Computed values

tetragonal Cs3IrO5 (I4/mcm, no. 140) by r2SCAN -> ΔEf -1.10 eV per atom